Y2RhCu (P21/m) by DFT-r2SCAN -> ρ × λ (worst axis) 22.9 ×10⁻¹⁶ Ω m²